First-principles data

| Crystal | Symmetry | System | Method | Remark | Result |
|---|---|---|---|---|---|
| sillenite bismuth silicon oxide | - | Eu_Bi center, under the most favorable growth conditions for the defect | r²SCAN with HSE06 band edges | - | formation energy (charge 0, Fermi level at VBM) 0.81 eV |
| CsGaH2 | Pnma | - | r²SCAN shifted to the HSE06 gap | - | linear absorption coefficient (direct transitions, 589 nm) 11 per μm |
| BiScO4 | Cmmm, #65 | O_i center | r²SCAN with HSE06 band edges | - | (+/2+) defect level above the top of the valence band 0.05 eV |
| TaMnNi14 | P4/mmm, #123 | - | r²SCAN + SOC | - | magnetocrystalline anisotropy coefficient 0.66 MJ/m³; magnetic anisotropy energy (MAE) 0.056 meV per magnetic atom; μ₀H_a 2.2 T; dimensionless magnetic hardness (κ) 1.23; upper limit of the energy product 108 kJ/m³ |
| La2PtCu | Pmc21 | - | r²SCAN | - | platinum electric field gradient (V_zz) -21.6 ×10²¹ V/m²; asymmetry parameter η of the Pt EFG tensor 0.92 |
| Ca4RhAu | C2/c, #15 | 197Au Mössbauer parameters | r²SCAN | - | Au quadrupole splitting 1.12 mm/s; gold electric field gradient (V_zz) 10.4 ×10²¹ V/m²; asymmetry parameter η of the Au EFG tensor 0.35 |
| Pt2GaSi2 | P63/mmc, #194 | - | r²SCAN | - | platinum electric field gradient (V_zz) -15.7 ×10²¹ V/m²; asymmetry parameter η of the Pt EFG tensor 0.00 |
| Ag2Au2Zn7 | Imm2, #44 | 197Au Mössbauer parameters | r²SCAN | - | Au quadrupole splitting 1.10 mm/s; gold electric field gradient (V_zz) 10.2 ×10²¹ V/m²; asymmetry parameter η of the Au EFG tensor 0.36 |
| Tm2Co7B3 | P6/mmm, #191 | - | r²SCAN | - | percent spin polarization at the Fermi level excluding 4f moments -41 |
| Y3AuN | Cmcm, #63 | 197Au Mössbauer parameters | r²SCAN | - | Au quadrupole splitting 3.41 mm/s; gold electric field gradient (V_zz) 32.1 ×10²¹ V/m²; asymmetry parameter η of the Au EFG tensor 0.12 |
| Pd2Te | Pnma | - | r²SCAN | - | lowest bulk plasmon energy 15.19 eV |
| La2CoNiC | P4/mmm, #123 | - | r²SCAN | The state that began with all its spins parallel has lost its moments, and lies 55 meV per spin above this order in r2SCAN, which is far less than parallel spins do in the model. So its spins don't follow the model, and none of these values can be relied on | Néel temperature 315 K |